First-principles data

[HSE06] AgCsRbSb (Ama2), (001) biaxial strain, ε∥ = +3%, ε⊥ = 0: calculated band gap = 1.55 eV
[rVV10] ScYZr (I4mm): mean density of states in a window of roughly ±0.2 eV centred on EF = 1.495 states/eV per atom, mean carrier speed at the Fermi energy = 2.377 10⁵ m/s
[r2SCAN+D3(BJ)] BiSbSeTe2 (P2/m): mass density = 6.905 g cm⁻³, average distance from each atom to its closest neighbor = 2.999 Å, lattice parameter a = 7.371 Å, b-axis length = 4.246 Å, c = 10.51 Å, β angle of the conventional unit cell = 103.6 deg
[r2SCAN+D3(BJ)-ATM] CCsFO3Sr (P-6m2), biaxial ε∥ = -0.75%, (11-20) plane: ε(0) = 6.4
[mTASK] LuCuS2 (P3m1): calculated min. direct gap = 3.039 eV
[HISS] Ag2KSbSe4 (I-42m), biaxial ε∥ = +1%, (100) plane: calculated min. direct gap = 2.296 eV, strain-induced change in total energy = 0.461 meV per atom, mean in-plane stress (negative in compression) = 0.254 GPa
[SevenNet-l3i5 (machine-learned potential)] CaZrSe2 (P63/mmc): E_f = -1.49 eV atom⁻¹
[PBEsol] Sr2SbSnP (P21/m): mean atomic volume = 32.4 Å^3/atom